{"compound": "PdAgGa3", "space_group": "C2/m, No. 12", "method": "DFT-r2SCAN", "Ga 4p PDOS per atom integrated over occupied states": 2.1, "DOS-weighted average of E − EF over occupied Ga 4p states [eV]": -4.01}
{"compound": "Gd5Ga3", "space_group": "P4/ncc, No. 130", "method": "DFT-r2SCAN", "Ga 4p PDOS per atom integrated over occupied states": 2.4, "DOS-weighted average of E − EF over occupied Ga 4p states [eV]": -1.47}